Calculated properties

| Compound | Case | Method | Reactant B-Cl distance to the leaving group [Å] | Total bond order to the leaving ligand (Wiberg-Mayer analysis) | Relaxed stretching force constant of the bond being broken [N/m] | Bader fragment charge of the leaving ligand before dissociation [e] | Electronic bond dissociation energy without fragment relaxation [kJ mol⁻¹] |
|---|---|---|---|---|---|---|---|
| gas-phase reaction BCl2(acac) → BCl(acac) + Cl | acac: acetylacetonato | PBE0-D3(BJ) | 1.838 | 0.96 | 220 | -0.71 | 501 |